| crystal | space group | case | theory | calculated smallest direct gap [eV] |
|---|---|---|---|---|
| magnesium zinc oxide (Mg2ZnO3) | Cc | +2.4% biaxial (001) strain at constant perpendicular cell length | DD-r²SCANH | 5.483 |